{"formula": "HfO2(-111) (monoclinic), bare then modified, O ⟶ 2 Br at 3.1 nm⁻²", "case": "recoil ejection of HfBr2 from the surface, kick along the outward normal to the group HfBr2 as a whole with ligands that it shared with its neighbours, which has 4 Hf-O and 3 Br-Hf bonds to the surface and whose Hf lies 2.50 Å below the highest atom, 1.31 nm² cell at 0 K, one trajectory after a recoil of 30.62 eV", "xc": "r2SCAN molecular dynamics", "angle of its flight from the normal (as the HfBr3O comes clear) [degrees]": 40, "kinetic energy of its lateral motion (as the HfBr3O comes clear) [eV]": 2.35, "kinetic energy of its rotation and vibration (as the HfBr3O comes clear) [eV]": 2.10, "kinetic energy of the slab (as the HfBr3O comes clear) [eV]": 5.27, "largest displacement in the slab (as the HfBr3O comes clear) [Å]": 1.92}